DFT results

crystal  space group  system  method  calculated minimum direct energy gap [eV]
cubic rubidium magnesium fluoride  -  -  HSE06@PBE  9.686
Mg1 Te2 Zn1  R3m  at p = 1.5 GPa  HSE06@PBE  2.331